Computed values

1. Mg4Rh2CoAu (R-3m): SevenNet-0 (machine-learned potential) ΔE_f -0.38 eV per atom
2. C18H14N2S4 (P21/c), -0.5% biaxial strain in the (100) plane: rVV10 computed bandgap 2.08 eV
3. Y2FeCoGe4 (C2): DFT (LDA) average DOS within approximately ±0.4 eV of the Fermi level 0.757 states/eV per atom
4. FeCo2PdNi4 (P-4m2): SevenNet-l3i5 (machine-learned potential) (remark: without LO-TO splitting) maximum zone-center phonon frequency (no LO-TO splitting) 278 cm⁻¹
5. Mg3CrN4 (C2/m): DFT-PBEsol average volume per atom 11.5 Å³ per atom
6. In3NAsSb (Cm), Cm order with 67% unlike pairs: DFT (LDA) average DOS within approximately ±0.4 eV of the Fermi level 0.195 states/eV per atom
7. ordered HfS1.5Te0.5 (C2/m), +2% uniaxial strain along [010], other dimensions held: MS0 computed smallest valence-to-conduction band gap at the same k-point 0.482 eV
8. IrNi5CuPd (Immm): DFT-PBEsol average volume per atom 11.6 Å³ per atom
9. CH8N4O4S (P-1), at 2 GPa: r2SCAN+D3(BJ) computed bandgap 5.83 eV
10. Pt3Ag5 (R-3m): DFT-PBEsol bulk modulus B_0 176 GPa
11. Cu4Zn2SiGeS4Te4 (Amm2): MACE-MPA-0 (machine-learned potential) ΔE_f -0.31 eV per atom
12. Ba3Mn2O5 (Immm), on the lattice of Ba3Cu2O5: DFT-PBEsol net magnetic moment μ 0.70 μB/atom